Simulation summary

Pd in an interstitial position in zircon-type ZrSiO4 was studied in r2SCAN with HSE06 band edges (remark: a lower state may be missing), where its no-phonon line energy for hole trapping by the defect in charge state 0 equals 3.41 eV, its relaxation energy for hole capture in charge state 0 equals 1.12 eV, its avg. phonon energy (h⁺ capture at q = 0) equals 64 meV, its lower bound on the electron–phonon coupling strength (Huang–Rhys S) for hole capture at defect charge 0 equals 17.6, its classical hole capture barrier (q = 0) equals 1.17 eV and its emission FWHM at room temperature for hole capture in charge state 0 equals 0.68 eV.

Within ωB97M-V//r2SCAN+rVV10 with a CCSD(T) cluster correction, the reaction O-V(NMe2)3* → O-V(NMe2)(NMeCH2)* + HNMe2 (hydrogen transfer between ligands; following O-H* + V(NMe2)4 → O-V(NMe2)3* + HNMe2; the grafted V is bonded to one O of the surface) on α-cristobalite SiO2(101) terminated by 4.9 non-geminal single silanol groups per nm² (1.63 nm² supercell) (remark: not checked against measurements; the reference surface isn't in its lowest form) is found to have a desorption energy of the gaseous product of 0.98 eV.

Mn substituting for Hf in zircon-type HfSiO4 (charge -2, spin 5/2, about D2d symmetry, nucleus: Mn with 8 O at 2.17 to 2.42 Å, part of the defect and with the most spin) was studied in r2SCAN on HSE06 geometries, where its spin density integrated over the atom's Voronoi cell equals 4.660 electrons.

Within PBEsol on HSE06 geometries, Ru on Ga's site in wurtzite GaN in P63mc (charge +2, spin 1/2, about Cs symmetry, nucleus: N with 1 Ru at 1.88 Å and 3 Ga at 2.02 to 2.07 Å, 1.88 Å from the atom with the most spin) is found to have an isotropic part of the nitrogen-14 hyperfine tensor of 0.39 MHz, a nitrogen-14 anisotropic hyperfine parameter (A∥ − a)/2 of 3.44 MHz, a ¹⁴N NQCC of 0.97 MHz and a spin density integrated over the atom's Voronoi cell of 0.066 electrons.

Within PBEsol on rescaled r2SCAN geometries, one carbon atom introduced into the amorphous W4N structure (in one cell, at the highest saddle of the easiest endless path, with nearby atoms W 1.94, W 1.96, W 2.22, W 2.28, W 2.30 Å away, without zero-point energy) (remark: not checked against measurements; the glass itself settled at a site, which makes this unsure; a cell of the glass isn't fully settled; the settled glass's own saddles weren't calculated, which makes the barrier unsure; a most stable site has a host atom moved to another place, and a lower one may have been missed; for H in metallic glasses such barriers are mostly above the measured ones; a learned potential made the glass) is found to have a diffusion activation energy E_D of 2.59 eV.

Within r2SCAN ΔSCF on r2SCAN+rVV10 geometries, an I atom (bonded to Ta of the surface; one of 2 alike) of reacted SiI4 (split into I2Si (on Ta) and 2 × I (on Ta)) on uncovered, distorted (100) face of TaN in its cubic phase (surface coverage 0.65 nm⁻²) (remark: not checked against measurements; the thin slab distorts; the surface is metastable, as it has a lower form; the slab is probably too thin, so it may be 0.4 eV off; other products may be lower) is found to have an I 3d5/2 BE shift (after adding the work function of the surface without adsorbates, reference: I attached to Si in SiI4 vapor) of -3.95 eV, an I 3d5/2 BE shift, initial-state part (adsorbate-free surface WF added, reference: I bonded to Si in gas-phase SiI4) of -1.92 eV and an I 3d5/2 BE shift due to final-state effects, referenced to I bound to Si in SiI4 vapor (WF of the adsorbate-free surface added to the BE) of -2.03 eV.

Within PBEsol on HSE06 geometries, Cl substituting for O complexed with Y substituting for Al in alpha-Al2O3 (charge 0, spin 1/2, about C1 symmetry, nucleus: Cl with 3 Al at 2.12 to 2.24 Å and 1 Y at 2.44 Å, part of the defect, 2.44 Å from the atom with the most spin) (remark: this charge is never the stable one) is found to have a C_Q(³⁵Cl) of 16.2 MHz and a spin density integrated over the atom's Voronoi cell of 0.048 electrons.

The reaction O(surface) + H2S(g) → S(surface) + H2O(g) on initially bare α-MoO3(010), after replacing 0.8 O per nm² by S (1.29 nm² cell) was studied in RPA@PBEsol//r2SCAN+rVV10 (remark: not checked against measurements; the slab may be too thin), where its average reaction energy from zero to this coverage equals -0.21 eV.